Formula & Space group & Case & Theory & Remark & Result \\
\hline
TiPdP & Pnma & (001) surface, 3.6 Å film & SevenNet-l3i5 (machine-learned potential) & - & specific surface energy 1.32 J m-2 \\
Ru2IrO6 & P-3m1 & (0001) surface, 8.2 Å film & DFT (r2SCAN) & - & DOS within ~0.2 eV of E$_{F}$ 0.242 states/eV per atom \\
cubic In2 Rh1 & Fm$\bar{3}$m, #225 & - & DFT (r2SCAN) & - & cell volume per atom 21.0 Å3/atom \\
orthorhombic Hf1 Zr2 & Cmcm, #63 & - & DFT-PBEsol & - & DOS within ~0.2 eV of E$_{F}$ 1.004 states/eV per atom \\
tetragonal Hf1 In1 Pd2 & P4/mmm, #123 & $\mathrm{Pb_{In}}$ defect, under +1.6% of biaxial strain in the (001) plane (on the ordered crystal's own axes), 1 in 8 & DFT (r2SCAN) & doubtful: it includes the strain energy of another functional's geometry & substitution energy 0.48 eV \\
trigonal Cd1 Se2 Te1 Zn2(11$\bar{2}$0) surface & P3m1, #156 & 6.3 Å film & HISS+SOC & - & theoretical direct band gap 2.806 eV \\
trigonal Ir1 La2 & P$\bar{3}$m1, #164 & - & r2SCAN+SOC & - & DOS within ~0.2 eV of E$_{F}$ 0.731 states/eV per atom; average band velocity magnitude at E$_{F}$ 4.029 10⁵ m/s \\
Ge1 S4 Se4 Sn3 & - & $\mathrm{S_{Se}}^{×}$ defect (site 3 of 4) in a sheet, 36-atom cell & vdW-DF-C09 & - & EA 5.54 eV \\
orthorhombic Bi1 Ga1 O3 & Pmc2$_{1}$, #26 & $\mathrm{Sn_{Bi}}$ defect, 1 in 6 & SevenNet-0 (machine-learned potential) & doubtful: it relaxed to a cell whose proportions differ from the given one's by over 8% & substitution energy -0.06 eV \\
orthorhombic Cu10 Mg1 Sr1 & Pmmm, #47 & $\mathrm{Pd_{Cu}}$ defect (site 4 of 5), 1 in 40 & DFT-PBEsol & - & DOS within ~0.4 eV of E$_{F}$ 0.349 states/eV per atom \\
orthorhombic Al3 Mo1 Nb12 & Pmmm, #47 & $\mathrm{Va_{Nb}}^{×}$ defect (site 1 of 5), 32-atom cell & hybrid DFT (HSE06) & - & DOS within ~0.4 eV of E$_{F}$ 0.808 states/eV per atom \\
rhombohedral Co3 Fe1 Mg2 & R$\bar{3}$m, #166 & - & HSE12 & - & DOS within ~0.4 eV of E$_{F}$ 0.206 states/eV per atom; spin polarization near the Fermi level 17.43 %; largest single-site spin moment (m$_{max}$) 3.346 μB \\
monoclinic Cd3 Hg2 Se2 Te3 & Cm, #8 & - & DFT (r2SCAN) & - & a-axis length 7.851 Å; b-axis lattice constant 4.532 Å; cell length c 18.65 Å \\
hexagonal Re1 Si1 Ta1(10$\bar{1}$0) surface & P$\bar{6}$2m, #189 & 17.8 Å film & hybrid DFT (HSE06) & doubtful: it includes the strain energy of another functional's geometry & specific surface energy 2.65 J m-2 \\
monoclinic Hf1 Ta5 W6 & C2/m, #12 & $\mathrm{Va_{Ta}}^{×}$ defect (site 2 of 3), 24-atom cell & DFT (r2SCAN) & - & DOS within ~0.4 eV of E$_{F}$ 0.898 states/eV per atom \\
monoclinic rubidium ozonide(001) surface & P2$_{1}$/c, #14 & 7.4 Å film & EV93 & - & EA 2.99 eV \\